DFT results

1. amorphous SiBCN with 8% H (modelled as Si28B24N54C8H10), reaction Si-N + CH3OH → Si-OCH3 + H-N of one molecule with one Si-N bond, at one 1.84 Å bond picked for a low transition state and for a low product, with the attacked Si bonded to 4 N, and the leaving N to 3 Si at angles of 108° and 129° to the bond: rev-vdW-DF2 on r2SCAN+rVV10 geometries (remark: not checked against measurements; the glass is a bond-switching model; this glass's gap and easiest reactions may be those of defects) pre-reaction complex (PRC) formation energy from the free gas molecule and the empty glass host -0.94 eV
2. H-containing amorphous SiOCN (11 at.% H, simulated as Si₄₀O₄₀N₁₈C₁₀H₁₄), reaction Si-O + HBr → Si-Br + H-O of one molecule with one Si-O bond, at one 1.67 Å bond in a bridge with Si–O–Si angle 153°, chosen for an energetically low product, nearest neighbours 3 O and 1 C for the attacked Si and 2 Si for the leaving O: r2SCAN+rVV10 (remark: not checked against measurements; the glass is a bond-switching model) pre-reaction complex (PRC) formation energy from the free gas molecule and the empty glass host -0.58 eV
3. LaAlO₃ in the amorphous state, reaction Al-O + H2 → Al-H + H-O of one molecule with one Al-O bond, reaction at Al in 4-fold O coordination, cleaving a representative 1.76 Å bond to O that is linked to 2 Al and 1 La at 113° and 125° to the cleaved bond: rev-vdW-DF2 on r2SCAN+rVV10 geometries (remark: not checked against measurements; a learned potential made the glass; other bonds change too; the search is unsure in glasses with a metal) pre-reaction complex (PRC) formation energy from the free gas molecule and the empty glass host 1.01 eV
4. hydrogen-free a-SiOC containing 9 at.% carbon (Si₄₂C₁₀O₆₄ cell), reaction Si-C + H2S → Si-SH + H-C of one molecule with one Si-C bond, one representative site: d(Si–C) = 1.93 Å, attacked Si neighbors 2 O + 2 C, leaving C neighbors 4 Si, ∠Si–C–Si = 108°, 111°, 127° from this bond: r2SCAN on r2SCAN+rVV10 geometries (remark: not checked against measurements; the glass is a bond-switching model) pre-reaction complex (PRC) formation energy from the free gas molecule and the empty glass host -0.11 eV